DFT results

We ran HSE on Cu$_2$Ru (space group Immm) and found that its density of electronic states g(E) within roughly 0.2 eV on either side of the Fermi level is 0.595 states/eV per atom and its mean Fermi velocity ⟨v$_F$⟩ is 5.644 10⁵ m/s.
When IrMo$_2$Rh (space group Pmmm) is calculated with MS-PBEl (remark: doubtful), the density of electronic states g(E) within roughly 0.2 eV on either side of the Fermi level is 0.468 states/eV per atom.